scandium cobalt boride (ScCo₃B₂) [P6/mmm], (0001) surface plane, top layer a half layer of ScB₂, then 3 Co | r2SCAN | vacuum work function 3.61 eV
(0001) Zr₆CN surface [P-31c], top layer a half layer of N, then 3 Zr | r2SCAN | vacuum work function 4.24 eV
iron aluminum silicide (Fe₈Al₂Si) [C2/m], (51-1) surface plane, top layer Fe₈Al₂Si, then Fe₈Al₂Si | r2SCAN | vacuum work function 4.71 eV
(211) Mn surface [I-43m], top layer 2 Mn (out of 6 Mn), then Mn | r2SCAN | vacuum work function 3.85 eV; vs measured: Mn (I-43m): work function = 3.83 eV (average of many determinations)